DFT results

crystal, space group, system, method, result
rhombohedral aluminum monoxycarbide, No. 166, temperature: 300 K, r²SCAN, lattice thermal conductivity κ_L in the a direction 15 W/mK; LTC along the b-axis 15 W/mK; κ_L along c 18 W/mK
GaNb3(PO4)6, R3, -, r²SCAN, mean Ga on-site force constant 274 N/m; mean Nb on-site force constant 574 N/m; mean P on-site force constant 999 N/m; mean O on-site force constant 365 N/m